rev-vdW-DF2 gives CH3CH2O/Rh(111) with 1.9 EtCp nm⁻² preadsorbed (1.57 nm² cell) a nearest-neighbour O_ads–Rh_surf distance of 2.14 angstrom, an intra-adsorbate C–H bond length of 1.10 angstrom, an intramolecular C–C bond length of the adsorbed species of 1.52 angstrom and an intra-adsorbate C–O bond length of 1.43 angstrom.